First-principles data

Q: What does DFT-HSE06 give for a near-interface In vacancy at Al2O3 on In-terminated InP(001) (9.4 Å into the InP from interface 2, the lower cation-terminated (001) face of InP against Al2O3, at a site bonded to 4 P) (remark: one site in one model; a metastable level; the defect moves or rebonds away from this site; this method missed its lab check; includes rebonding)?
A: The vertical trap level above EV of InP, charge state -1 → -2 is 2.08 eV, the lattice relaxation energy following the vertical -1 → -2 transition is 1.24 eV, the vertical trap level above EV of InP, charge state -2 → -1 is 0.39 eV, the lattice relaxation energy following the vertical -2 → -1 transition is 0.45 eV and the ΔQ between the relaxed geometries of charge states -1 and -2 is 18.2 amu^½ Å.